Calculated properties

amorphous Si3N4 with 4.3 F and 4.3 NH per nm², N atom (bonded to H and 2 C, and to Si of the surface; donating an H bond to N) of intact adsorbed HNMe2, coverage 0.86 per nm² by r2SCAN ΔSCF on r2SCAN+rVV10 geometries (remark: not checked against measurements; one small patch, and a learned potential made the glass; the surface is metastable, as it has a lower form) => N 1s BE shift relative to N bonded to H and 2 C in gaseous HNMe2 0.79 eV, initial-state part of the N 1s shift (relative to N bonded to H and 2 C in gaseous HNMe2) 2.55 eV, final-state (screening) part of the N 1s shift (relative to N bonded to H and 2 C in gaseous HNMe2) -1.76 eV
θ-alumina (C2/m, no. 12), H at an interstitial site adjacent to H at an interstitial site, charge +1, spin 1/2, about C1 symmetry, nucleus: Al with 6 O at 1.85 to 2.01 Å, 3.99 Å from the atom with the most spin by PBEsol on HSE06 geometries (remark: this charge is never the stable one; the isotropic part lacks core polarization) => a$_{iso}$(²⁷Al) 23.2 MHz, ²⁷Al anisotropic hyperfine constant b (A∥ = a + 2b) 1.49 MHz
a bilayer of SnSSe (S-Sn-Se from the bottom) on ZrS2 in AbC BcA stacking, sites lettered from the bottom, anions in capitals, strained to a common lattice by r2SCAN+rVV10 (remark: not checked against measurements) => Γ-point valence band edge referenced to the upper vacuum level -6.274 eV, contribution of layer 1 from the bottom to the valence band maximum 0.00 %, contribution of layer 2 from the bottom to the valence band maximum 100 %, conduction band minimum at M relative to the top vacuum level -5.131 eV, share of the CBM partial charge density in layer 1 from the bottom 41 %, share of the CBM partial charge density in layer 2 from the bottom 59 %
In-Zn-O in the amorphous phase (In:Zn at. ratio 5:1), In atom (bonded to 5 O; 3.45 Å from the defect) at interstitial H (charge +1; as a hydroxyl; nearest metals In at 2.6 Å, In at 2.6 Å, In at 2.6 Å, In at 2.8 Å and In at 3.4 Å) by LAK on r2SCAN geometries (remark: such values missed their lab check, which had only other elements; a learned potential made the glass) => nuclear quadrupole interaction constant C_Q(¹¹⁵In) 177 MHz
diffusion of the N vacancy along the Σ9 (221)[1-10] symmetric tilt grain boundary in rock-salt TiN by DFT (r2SCAN) (remark: not checked against measurements) => energy barrier to migration along [1$\bar{1}$0] 1.20 eV, energy barrier to migration along [11$\bar{4}$] 2.58 eV, lowest-direction migration energy relative to bulk -2.58 eV, migration barrier in the easiest direction minus the bulk's, plus the segregation energy -2.84 eV
molybdenum mononitride (Pnma, no. 62), Cr diffusion by exchange with a vacancy, Mo-site substitution plus Mo vacancy, b < c < a cell convention by PBEsol on r2SCAN geometries (remark: not checked against measurements; the perfect host can distort, which makes this less sure) => E$_b$(solute–vacancy), with E$_b$ > 0 for attraction -0.05 eV
surface reaction CH$_3$CH(CH$_3$)OH* → CH$_3$CH(CH$_2$)OH* + H* on the (0001) face of ruthenium at an initial methylcyclopentadienyl (MeCp) coverage of 1.9 nm⁻², surface cell area 1.59 nm² by r2SCAN+rVV10//rev-vdW-DF2 (remark: the same calculation in rev-vdW-DF2 missed its lab check on clean surfaces' barriers) => E$_a$ from the adsorbed reactant 0.74 eV
amorphous SiO$_2$ with 1.4 × 10¹⁴ free OH groups/cm², etch step (*O)2Si(OH)2 + H2O(g) + H2O(g) → (*O)Si(OH)3 + *OH + H2O(g) (H2O breaking the Si-O back bond, with a second H2O as the proton's relay; once the site has reacted with 1 H2O), initial d(Si-O) = 1.61, 1.62, 1.63, 1.63 Å at the reacting Si, 1.63 Å bond broken, cell area 1.45 nm² by r2SCAN+rVV10 (remark: not checked against measurements; a better way to the gas may need less; one patch of a glass that a learned potential made; one site of one small amorphous model; the surface is metastable, as it has a lower form) => desorption energy E$_{des}$ of the volatile product 0.50 eV
pre-reaction complex for the gas-phase abstraction reaction VCl$_4$ + SiCl$_3$ → VCl$_3$ + SiCl$_4$, triplet state by ωB97X-D3(BJ) => ΔS with respect to the free reactants at 298 K and 1 bar -135.6 J/(mol K), Hirshfeld charge of the first reactant fragment -0.01 e, α minus β electron population on the first reactant's atoms 1.00
added chlorine atom in amorphous Mo$_2$C, ensemble average over cells, no zero-point contribution by PBEsol on rescaled r2SCAN geometries (remark: not checked against measurements; a site's energy may be too low, if the glass itself settled; a most stable site has a host atom moved to another place, and a lower one may have been missed; an unconverged hop may be higher; the glass itself settled at a site, which makes this unsure; for H in metallic glasses such barriers are mostly above the measured ones; a learned potential made the glass) => diffusivity activation energy (E$_a$) 3.33 eV
hafnium oxide (Pca2$_1$, no. 29), Lu-for-Hf substitution, charge 0, spin 1/2, about C1 symmetry, nucleus: Hf with 7 O at 2.09 to 2.22 Å, 2.12 Å from the atom with the most spin by PBEsol on HSE06 geometries (remark: a lower, rearranged state exists; the defect's images may have set the spin's place; the electron may be partly the host's own; the isotropic part lacks core polarization) => ¹⁷⁷Hf isotropic hyperfine parameter a$_{iso}$ -12.2 MHz, ¹⁷⁷Hf anisotropic hyperfine parameter b (A∥ = a + 2b) -0.31 MHz
water-solvated [TiF(OH)$_2$(H$_2$O)$_3$] complex, oct., spin mult. 2 by B3LYP-D4/C-PCM with no outer waters => length of the Ti–F bond 1.909 angstrom, shortest Ti–O(hydroxide) distance 1.929 angstrom, maximum Ti–OH bond distance 1.950 angstrom, minimum Ti–O(H2O) bond distance 2.168 angstrom, longest Ti–O(aqua) distance 2.355 angstrom
gaseous P(OMe), name: methoxophosphorus by G0W0@ωB97X-D3(BJ)//ωB97X-D3(BJ) (remark: not checked against measurements) => binding energy of occupied level 13, counted from the highest, with levels of like energy grouped 32.2 eV
diffusion of B along the Rh(111)–α-quartz SiO$_2$(0001) coincidence boundary, SiO$_2$ being O-terminated, commensurate 13:4 interface supercell, rotated 13.9°, SiO$_2$ strained -1.5%/-1.5% by RPBE (remark: the same calculation in r2SCAN missed its lab check; an idealized interface; metastable, as the host can rebuild around the defect; a path might leave an antisite behind; some host atoms leave their sites in the lowest form) => Q = E$_f$ + E$_m$ along [$\bar{1}$01] (E$_f$ = 0 if no defect must form) 2.41 eV, Q = E$_f$ + E$_m$ along [1$\bar{2}$1] (E$_f$ = 0 if no defect must form) 2.41 eV, activation energy in the easiest direction minus the bulk value 0.37 eV, activation enthalpy of s·δ·D$_{gb}$ relative to volume diffusion, lowest-energy direction -2.72 eV
titanium monosilicide (Pnma, no. 62), I$_\text{i}$ migration, in its stable configuration I displaces Si and occupies its site, along [100], where diffusion is fastest by r2SCAN + harmonic transition-state theory (remark: not checked against measurements; the lowest interstitial has a host atom off its site, which may take a high barrier to reach; in the undisturbed crystal it would dissolve less, bind to vacancies much more strongly and perhaps move faster; the small cell strains the interstitial, raising its energy; the small cell strains the saddle, raising its energy; one saddle of the network is mostly a move of host atoms, with an assumed prefactor; most of the impurity would be trapped at vacancies, so a measured diffusivity would be lower) => log10 of the diffusion coefficient in m²/s at 100 °C -34.5, log10 of the diffusion coefficient in m²/s at 400 °C -22.0, log10 of the diffusion coefficient in m²/s at 800 °C -16.4, diffusion activation energy Q (from the slope of the Arrhenius plot at 400 °C) 2.06 eV, log10 D$_0$ (D$_0$ in m²/s, T = 400 °C) -6.7
Ga-Zn-O in the amorphous phase (Ga:Zn at. ratio 2:1), Ga atom (neighbours O at 1.81, 1.86 and 1.86 Å; H at 1.69 Å; nearest metal Ga at 3.01 Å; 1.69 Å from the defect) at an O vacancy holding one H (charge +1; as H on metal; the missing O was bonded to 3 Ga; nearest metals Ga at 1.8 Å, Ga at 1.9 Å, Ga at 2.8 Å, Ga at 3.5 Å and Ga at 3.7 Å) by DFT (r2SCAN) (remark: not checked against measurements; a learned potential made the glass; includes a lasting rearrangement of the glass; without the cell's charged background, about 0.2 eV higher per unit of positive charge; with the core hole its sign may differ) => Ga 1s XPS binding energy shift (initial-state approximation) referenced to the mean of all Ga sites in the defect-free film 0.82 eV, Ga 1s BE shift (initial state only, same atom, defective minus pristine) 0.38 eV